DFT results

lithium-doped CuI with a dopant concentration of 10^15.1 cm⁻³, grown at 280 °C and anion share 0.86 by HSE (33% exact exchange) with PBEsol spin-orbit shift => acceptor level E_A 0.150 eV
GaSb with 10% GaAs, doped with 10^18.85 cm⁻³ Zn, grown at 400 °C with anion share 0.7 and 10^−1 bar of hydrogen, annealed at 400 °C by HSE (33% exact exchange) with Kumagai-Oba correction => acceptor level E_A 0.0119 eV
zinc-doped GaAs with a dopant concentration of 10^17.44 cm⁻³, annealed at 600 °C after growth at 600 °C, an anion share of 0.4 and a hydrogen partial pressure of 10^−4 bar by HSE (33% exact exchange) with charged-cell correction => acceptor level E_A 0.0236 eV
AlN, doped with 10^17.9 cm⁻³ Mg and 10^18.5 cm⁻³ O, grown at 900 °C with anion share 1 and 10^0 bar of hydrogen, annealed at 850 °C by VASP (PBEsol with hybrid band edges) (remark: hydrogen from H2 or its compound with the anion, whichever gives it the lower chemical potential) => acceptor level E_A 1.22 eV
aluminum-doped GeO₂ with a dopant concentration of 10^18 cm⁻³, annealed at 700 °C after growth at 700 °C, an anion share of 0.8 and a hydrogen partial pressure of 10^0 bar by VASP (PBEsol) (remark: hydrogen from H2 or its compound with the anion, whichever gives it the lower chemical potential) => acceptor level E_A 0.112 eV
ZnTe with 35% CdTe, doped with 10^17.8 cm⁻³ As, grown at 800 °C with anion share 0.6 by HSE (33% exact exchange) with PBEsol spin-orbit shift => acceptor level E_A 0.0600 eV
WS2, doped with 10^20.6 cm⁻³ Nb, grown at 1100 °C with anion share 0.75 by HSE06 with charged-cell correction => acceptor level E_A 0.177 eV
silicon containing 10^18.61 Al atoms/cm³ and 10^18.6 Sb atoms/cm³ as grown in a 10^−3.5 bar hydrogen ambient at 400 °C by HSE (25% exact exchange in Si, 33% in Ge) => acceptor level E_A 0.0413 eV